Calculated properties

Crystal, Space group, System, Method, Remark, E_f [eV]
rhombohedral Nb3CP2, "R32, rhombohedral", "neutral P vacancy (V_P), 24-atom cell, chemical potentials of the pure elements", PBEsol, -, 3.22
orthorhombic WNbS4, "Pmmn, orthorhombic", "neutral W vacancy (V_W), 24-atom cell, chemical potentials of the pure elements", MACE-MPA-0 (machine-learned potential), doubtful: it includes the strain energy of another functional's geometry, 4.73
MgZn2O3, P31m, "neutral O vacancy (next to 4 Zn), 36-atom cell, from the pure elements", PBE, doubtful: it includes the strain energy of another functional's geometry, 3.38
CsBr, I4/mmm, "neutral H interstitial, under -1.5% of biaxial strain in the (001) plane, 32-atom cell, Br-rich", MACE-MPA-0+D3(BJ) (machine-learned potential), -, 1.54